Calculated properties

According to optB88-vdW//rev-vdW-DF2, the reaction HI* → H* + I* on Si-terminated TaSi2(10-12) precovered with 7.9 Si per nm² (1.53 nm² cell) (remark: the same calculation in rev-vdW-DF2 missed its lab check on clean surfaces' barriers; the surface itself rearranges) has an E$_{a}$ of the reverse step, with the products adsorbed apart as the reference of 1.16 eV.

At the optB88-vdW//rev-vdW-DF2 level, the reaction Al(CH3)3* → Al(CH3)2* + CH3* on Al/Sc-terminated Al3Sc(111) precovered with 2.5 Me-amd per nm² (2.03 nm² cell, Me-amd: N,N'-dimethylacetamidinate) (remark: the same calculation in rev-vdW-DF2 missed its lab check on clean surfaces' barriers; the barrier may be too high, as the path starts above the reactants' lowest state; the surface itself rearranges; the layer rearranges into a higher form than its reference, and a lower one may exist) shows an E$_{a}$ of the reverse step, with the products adsorbed apart as the reference of 0.82 eV and an energy of the activated complex relative to the reactant in the gas phase of -0.53 eV.

At the r2SCAN+rVV10//rev-vdW-DF2 level, CH$_{3}$CH$_{2}$I(ads) → CH$_{3}$CHI(ads) + H(ads) on MeCp-covered Rh(111) (1.9 MeCp/nm²) (1.57 nm² cell) (remark: the same calculation in rev-vdW-DF2 missed its lab check on clean surfaces' barriers; an adsorbed state may be short-lived; only an estimate, as no saddle converged; the slab's lower magnetic state isn't used; further bonds break past the saddle; the top lies below the separated reactants or products) shows an E$_{a}$ of the reverse step, with the products adsorbed apart as the reference of -0.15 eV.

According to RPBE//rev-vdW-DF2, the reaction HCOOH* → HCOO* + H* on Mo(321) precovered with 10.8 F per nm² (1.11 nm² cell) has an E$_{a}$ of the reverse step, with the products adsorbed apart as the reference of 1.13 eV and an E$_{TS}$(covered) − E$_{TS}$(clean), both relative to the gas phase of 1.09 eV.

At the rev-vdW-DF2 level, surface Al(CH$_{3}$)$_{3}$ splitting into Al(CH$_{3}$)$_{2}$ and CH$_{3}$, all adsorbed, on Al-terminated θ-CuAl$_{2}$(001) precovered with 2.2 hfac per nm² (1.83 nm² cell, hfac: hexafluoroacetylacetonate) (remark: this method missed its lab check on clean surfaces' barriers; the layer rearranges into a lower form than its reference; the surface itself rearranges; the layer has a lower arrangement that the search missed; counts from the reactant's rearranged layer; the search may have missed a lower arrangement of the layer) shows an E$_{a}$ of the reverse step, with the products adsorbed apart as the reference of 1.01 eV.

At the optB88-vdW//rev-vdW-DF2 level, the reaction Al(C2H5)* → Al* + C2H5* on Al-terminated Al3Ti(110) precovered with 10.7 C per nm² (1.4 nm² cell) (remark: the same calculation in rev-vdW-DF2 missed its lab check on clean surfaces' barriers; the surface itself rearranges; the layer rearranges into a lower form than its reference; the layer has a lower arrangement that the search missed; may include a further rebuilding of the surface) shows an E$_{a}$ of the reverse step, with the products adsorbed apart as the reference of 0.72 eV.

At the optB88-vdW//rev-vdW-DF2 level, the elementary step CH$_{3}$CHCH$_{2}$* → CH$_{2}$CHCH$_{2}$* + H* on RhAl(110) (Al/Rh termination, Al(CH$_{3}$) precoverage 5.9 nm⁻²) (1.01 nm² cell) (remark: the same calculation in rev-vdW-DF2 missed its lab check on clean surfaces' barriers; the surface itself rearranges; an adsorbed state may be short-lived; the layer rearranges into a higher form than its reference, and a lower one may exist) shows an E$_{a}$ of the reverse step, with the products adsorbed apart as the reference of 1.46 eV.

According to RPBE//rev-vdW-DF2, the reaction Si2H6* → 2 SiH3* on Si-terminated tetragonal MoSi2(112) precovered with 4.0 N(CH3)2 per nm² (1.24 nm² cell) (remark: an adsorbed state may be short-lived; the barrier may be too high, as the path starts above the reactants' lowest state) has an E$_{a}$ of the reverse step, with the products adsorbed apart as the reference of 1.83 eV.

According to RPBE//rev-vdW-DF2, CH$_{4}$* ⟶ CH$_{3}$* + H* on a 10.2 nm⁻² F-precovered, Si-terminated IrSi(011) surface (b < a < c) (1.57 nm² cell) (remark: the surface itself rearranges; the layer rearranges into a lower form than its reference; an adsorbed state may be short-lived; the layer has a lower arrangement that the search missed; the search may have missed a lower arrangement of the layer; may include a further rebuilding of the surface; the products may have a lower form, or attract; a reactant or product has no intact minimum) has an E$_{a}$ of the reverse step, with the products adsorbed apart as the reference of 0.25 eV.

According to r2SCAN+rVV10//rev-vdW-DF2, adsorbed Si$_{2}$H$_{6}$ → adsorbed SiH$_{3}$SiH$_{2}$ + adsorbed H on Co/Si-terminated CoSi(100) bearing 1.3 iPr-amd ligands per nm² (1.56 nm² cell, iPr-amd: N,N'-diisopropylacetamidinate) (remark: the same calculation in rev-vdW-DF2 missed its lab check on clean surfaces' barriers; the slab's lower magnetic state isn't used) has an E$_{a}$ of the reverse step, with the products adsorbed apart as the reference of 1.22 eV and an energy of the activated complex relative to the reactant in the gas phase of -2.13 eV.

At the rev-vdW-DF2 level, SiH$_{3}$CH$_{3}$(ads) → SiH$_{2}$CH$_{3}$(ads) + H(ads) on Si-terminated RhSi(011), MnP structure with axes b < a < c, at an Rh precoverage of 20.2 nm⁻² (1.58 nm² cell) (remark: this method missed its lab check on clean surfaces' barriers; the saddle has no imaginary mode on a rigid slab; the saddle is mainly another motion than the bond's breaking; further bonds break past the saddle) shows an E$_{a}$ of the reverse step, with the products adsorbed apart as the reference of 2.10 eV and an energy of the activated complex relative to the reactant in the gas phase of -1.20 eV.

At the rev-vdW-DF2 level, HCN(ads) → CN(ads) + H(ads) on Ir(111) with a preadsorbed CN density of 6.8 nm⁻² (1.03 nm² cell) (remark: this method missed its lab check on clean surfaces' barriers; the layer rearranges into a higher form than its reference, and a lower one may exist; the barrier may be too high, as the path starts above the reactants' lowest state; the search may have missed a lower arrangement of the layer) shows an E$_{a}$ of the reverse step, with the products adsorbed apart as the reference of 0.60 eV.